DFT results

rhodium vacancy diffusion along the Σ3(111)[1-10] STGB in CsCl-structured RhAl by r2SCAN meta-GGA (remark: not checked against measurements) → migration barrier along [1-10] 2.12 eV, migration barrier along [11-2] 2.12 eV, minimum migration barrier over directions, relative to the bulk value -1.52 eV, migration barrier in the easiest direction minus the bulk's, plus the segregation energy -1.74 eV
ZrN [Fm-3m], Al migration by the interstitial mechanism by r2SCAN meta-GGA (remark: not checked against measurements) → 3D migration barrier 2.16 eV, E_sol of Al at the highest saddle point (μ_Al = E_bulk) 10.41 eV
W [Im-3m], Al migration by the vacancy mechanism, on W's site, paired with a vacancy of W by RPBE on r²SCAN geometries (remark: not checked against measurements) → 3D migration barrier 1.88 eV, highest transition-state energy among the impurity hops, referenced to the ground-state impurity–vacancy complex 0.54 eV, impurity–vacancy binding energy (positive if attractive) 0.22 eV
Ti3SiC2 [P6_3/mmc], vacancy-mediated cobalt diffusion, replacing silicon, with a silicon-site vacancy as its partner by HSE06 on r²SCAN geometries (remark: not checked against measurements; a lower path may be missing; a hybrid on so coarse a k-mesh is unreliable in a metal; activation energies built on it missed their lab check) → migration energy in the (001) plane 0.81 eV
argutite (GeO2), Al_i diffusion, path: the lowest for long-range travel along one line, charge +3 by HSE06 hybrid DFT (remark: not checked against measurements) → migration barrier 0.53 eV, ΔV_m (> 0 if the migration barrier rises under compression) 1.9 Å3, ∂E_m/∂ε_biax in the (001) plane, tensile strain positive -40 meV/%, slope of the hopping barrier versus tensile strain for uniaxial loading along [100] -11 meV/%
Ti2CN [I4_1/amd], Co_i diffusion, ordered alloy by optB86b-vdW on r²SCAN geometries (remark: not checked against measurements) → migration energy along [100] 0.81 eV, 3D migration barrier 1.17 eV, E_sol of Co at the highest saddle point (μ_Co = E_bulk) 6.11 eV
Nb [Im-3m], vacancy-mediated aluminum diffusion, replacing niobium, with a niobium-site vacancy as its partner by PBEsol on r²SCAN geometries (remark: not checked against measurements) → 3D migration barrier 0.74 eV, highest transition-state energy among the impurity hops, referenced to the ground-state impurity–vacancy complex 0.74 eV, impurity–vacancy binding energy (positive if attractive) 0.27 eV
silicon adatom on the silicon-terminated (110) face of C49-phase TiSi2, surface atoms displaced to the lowest-energy structure found in the as-cut cell by RPBE (remark: the same calculation in r2SCAN missed its lab check on pure metals' adatoms; its lowest form is 2 × Si vacancy plus 3 × Si adatom; a lower form of the defect may exist; uses lower magnetic states in which it wasn't relaxed; another, rearranged cut of this plane is lower; this form of the face wouldn't be stable in equilibrium) → migration barrier along [001] 0.84 eV, energy of the saddle point for diffusion in the [001] direction with respect to the unreconstructed defect 0.56 eV
Cu [Fm-3m], vacancy-mediated sodium diffusion, replacing copper, with a copper-site vacancy as its partner by r2SCAN meta-GGA (remark: not checked against measurements) → 3D migration barrier 0.80 eV, highest transition-state energy among the impurity hops, referenced to the ground-state impurity–vacancy complex 0.09 eV, impurity–vacancy binding energy (positive if attractive) 0.35 eV
diffusion of the Si self-interstitial along the (114)[1-10] symmetric tilt grain boundary in C11b MoSi2 by RPBE (remark: not checked against measurements) → migration barrier along [1-10] 0.29 eV, migration barrier along [22-1] 1.39 eV, minimum migration barrier over directions, relative to the bulk value -0.09 eV, migration barrier in the easiest direction minus the bulk's, plus the segregation energy -3.67 eV
Mo2N [I41/amd], Ta migration by the interstitial mechanism by r2SCAN meta-GGA (remark: not checked against measurements; the host's order may not be its lowest; the perfect host can distort, which makes this less sure; the whole cell distorts, so it may depend on the cell's size; a lower, rearranged form of the interstitial may be missing; a lower path may be missing) → migration energy along [100] 1.63 eV, upper bound on the migration barrier for three-dimensional diffusion 2.20 eV, E_sol of Ta at the highest saddle point (μ_Ta = E_bulk) 7.09 eV, direct interstitial hopping barrier (no intermediate substitutional configuration) 1.35 eV
Si-site vacancy at the Si-terminated surface of the MnP-type IrSi(011) slab, ideal bulk truncation, energetically most favorable termination by r2SCAN meta-GGA (remark: this method missed its lab check on pure metals' adatoms; the perfect crystal would probably distort at 0 K; the crystal distorts easily, so it may depend on the cell) → E_m⊥, migration barrier perpendicular to the [100] direction 1.50 eV
theta-Al2O3, As_i diffusion, path: the lowest for long-range travel along one line, charge -1 by HSE06 hybrid DFT (remark: not checked against measurements) → migration barrier 0.28 eV
zinc-blende GaAs [F-43m], Al migration by the interstitial mechanism, path: the lowest for long-range travel, charge +3 by HSE06 hybrid DFT → migration barrier 0.96 eV
vacant Mo site on the (321) facet of bcc Mo, in a larger supercell of 144 lattice sites, no surface reconstruction by RPBE (remark: the same calculation in r2SCAN missed its lab check on pure metals' adatoms) → migration barrier along [-111] 1.02 eV
hafnium nitride (HfN) [Fm-3m], Si_i diffusion by RPBE on r²SCAN geometries (remark: not checked against measurements) → 3D migration barrier 3.05 eV, E_sol of Si at the highest saddle point (μ_Si = E_bulk) 9.94 eV, E_int − E_min, with E_int for the true interstitial and E_min for the lowest-energy form, on a host site 3.03 eV, direct interstitial hopping barrier (no intermediate substitutional configuration) 0.82 eV